At the rev-vdW-DF2 level, the band of the bend of OH bonded to Si (mixed with the Si-O stretch of OH bonded to Si; motion of the slab's own bonds; one mode per cell) at the reacting site before the step O-MoCl4* + H2S → O-MoCl3(SH)* + HCl (earlier: MoCl5 binds at O-H and loses Cl as HCl) on α-cristobalite SiO2(101) with 4.9 single silanols per nm² (1.6 nm² cell) (remark: not checked against measurements) shows an absolute IR intensity A per cell (E-field perpendicular to the surface) of 5.3 km/mol.